Calculated properties

| Formula | Symmetry | System | Functional | Result |
|---|---|---|---|---|
| (0001) Sr2Zr7O16 surface | R-3, no. 148 | outermost layer 3 O, subsurface 3 Zr | DFT (r2SCAN) | position of filled surface states above the valence band edge 0.61 eV; direction-averaged surface stress (tensile positive) 3.6 N/m |
| monobasic potassium phosphate (KH2PO4) | Fdd2, no. 43 | (010) face, outermost layer H, subsurface O and O | DFT (r2SCAN) | position of filled surface states above the valence band edge 0.11 eV; lowest empty surface level below the bottom of the conduction band 0.30 eV; direction-averaged surface stress (tensile positive) 0.2 N/m |
| (100) Al4Sb3As surface | P-43m, no. 215 | outermost layer a half-occupied layer of Sb, subsurface 2 Al | r2SCAN+rVV10 | position of filled surface states above the valence band edge 0.15 eV; direction-averaged surface stress (tensile positive) 1.4 N/m |
| (10-10) Rb6HgSe4 surface | P63mc, no. 186 | outermost layer 2 Rb, subsurface Se | r2SCAN+rVV10 | position of filled surface states above the valence band edge 0.40 eV; direction-averaged surface stress (tensile positive) 0.0 N/m |